With r2SCAN+U and HSE06, we obtain for orthorhombic V$_2$O$_3$F (Imma, orthorhombic) a highest polar longitudinal frequency of 866 cm-1. With HSE06 with spin–orbit coupling, we obtain for holes in BiNb3O9 (P21/m) a Seebeck coefficient at 900 K (doping 1e+18 per cm³) of 755 μV/K, a Seebeck coefficient at 900 K (doping 1e+19 per cm³) of 557 μV/K, a Seebeck coefficient at 900 K (doping 1e+20 per cm³) of 359 μV/K and a Seebeck coefficient at 900 K (doping 1e+21 per cm³) of 162 μV/K.